According to HSE06 hybrid DFT, BeAl$_{2}$S$_{4}$ (Pc) has a theoretical least direct gap of 4.67 eV. At the r2SCAN meta-GGA level, Mn$_{5}$Ge$_{3}$C (P6$_{3}$/mcm) shows a volume of 12.4 Å³/atom. At the r2SCAN meta-GGA level, CsTaSe$_{3}$ (P6$_{3}$/mmc) shows a volume of 31.1 Å³/atom. According to r2SCAN+rVV10, Cd$_{2}$Si$_{7}$P$_{7}$Te$_{2}$ (P$\bar{3}$) has a volume of 24.0 Å³/atom. According to r2SCAN meta-GGA, SrGeOsO$_{5}$ (C2/c) has a formation energy of -1.95 eV/atom. According to r2SCAN meta-GGA, TiRh$_{6}$Si$_{4}$ (P$\bar{6}$m2) has a net magnetic moment of 0.00 μB/atom. According to r2SCAN meta-GGA, Zr$_{6}$CoTl$_{2}$(10$\bar{1}$0) surface (P$\bar{6}$2m) has a surface energy of 1.41 J/m2. At the HSE06 hybrid DFT level, SnSe (tin monoselenide) (Pm$\bar{3}$m) shows a theoretical band gap of 0.00 eV. Experimentally, SnSe (orthorhombic distorted rocksalt) has a band gap of 0.9 eV. According to r2SCAN meta-GGA, Ta3C2N (P63/mmc) has a formation energy of -0.89 eV/atom. According to r2SCAN+U, Fe$_{3}$CrO$_{6}$ (C2/m) has a theoretical band gap of 1.68 eV. At the HSE06 hybrid DFT level, WMoO$_{6}$ (P2/c) shows a theoretical least direct gap of 2.63 eV and a density of 5.60 g/cm³. At the r2SCAN+rVV10 level, Na2LiYBi2 (P-4m2) shows a density of 4.92 g/cm³, an energy above competing phases of 75 meV/atom and a cohesive energy of 2.89 eV/atom.